Simulation summary

Formula  Space group  Functional  Result
LuMoO4Br  P-1  PET-MAD-S 1.6 (machine-learned potential)  min. optical phonon freq. at Γ (imag. as negative) 51.82 cm-1
Ba2LaZrO6  C2/m  TPSS  density of states N(E) averaged over approximately EF ± 0.2 eV 1.074 states/eV per atom